Simulation summary

Within r²SCAN, YCo6Sn6 (P6/mmm) is found to have a reflectance at a wavelength of 450 nm of 47 %, a reflectance at a wavelength of 550 nm of 51 %, a reflectance at a wavelength of 633 nm of 49 % and a reflectance at a wavelength of 650 nm of 49 %.